Calculated properties

LAK run on monoclinic Ni2CoSi3P6 in #5 finished: N(E) within ~0.4 eV of EF = 0.444 states/eV per atom
r2SCAN run on orthorhombic Ir2CoScB2 in #66 finished: N(E) within ~0.4 eV of EF = 0.405 states/eV per atom, frequency of the highest optical mode at Γ in the computed cell = 832.9 cm-1
r²SCAN+rVV10 run on orthorhombic In4IrCoSr2 in #38 finished: N(E) within ~0.4 eV of EF = 0.678 states/eV per atom, formation energy referenced to the Cmcm phases of SrIrIn2 and SrCoIn2 = 5.237 meV atom⁻¹
LDA run on trigonal PtV3S3Se5 in #156, keeping the Sn3PtS3Se5 lattice finished: N(E) within ~0.4 eV of EF = 0.771 states/eV per atom, spin polarization ratio near the Fermi energy = 78.71 %, maximum site-projected spin moment = 1.544 μB
PBEsol run on GdRh2In in I4/mmm finished: N(E) within ~0.4 eV of EF = 0.459 states/eV per atom, spin polarization ratio near the Fermi energy = 1.97 %, frequency of the highest optical mode at Γ in the computed cell = 173.8 cm-1, maximum site-projected spin moment = 6.975 μB
PBEsol run on tetragonal V2Mn in #141 finished: N(E) within ~0.4 eV of EF = 0.892 states/eV per atom, spin polarization ratio near the Fermi energy = 15.70 %, frequency of the highest optical mode at Γ in the computed cell = 477.5 cm-1, maximum site-projected spin moment = 2.171 μB
r²SCAN+D3(BJ)-ATM+SOC run on orthorhombic Ru5Ta in #38 finished: N(E) within ~0.4 eV of EF = 0.950 states/eV per atom
r²SCAN+SOC run on tetragonal Ga2AgRh3 in #123 finished: N(E) within ~0.4 eV of EF = 0.450 states/eV per atom
LDA run on monoclinic TaTi3Ge2 in #10 finished: N(E) within ~0.4 eV of EF = 0.785 states/eV per atom
HSE06 run on cubic Pd3NiSi8 in #221 finished: N(E) within ~0.4 eV of EF = 0.254 states/eV per atom
HSE06 run on La6Sb3Se2S in C2/m finished: N(E) within ~0.4 eV of EF = 0.350 states/eV per atom, frequency of the highest optical mode at Γ in the computed cell = 196.0 cm-1, formation energy referenced to the P4/mmm phases of La2SbSe and La2SbS = -1.009 meV atom⁻¹
HSE06 run on Fe2CoSi in C2/m finished: N(E) within ~0.4 eV of EF = 0.281 states/eV per atom, spin polarization ratio near the Fermi energy = -13.47 %, maximum site-projected spin moment = 3.139 μB